Computed values

AgAsSe3 (Pca21); r²SCAN+rVV10; volume per atom 26 A^3/atom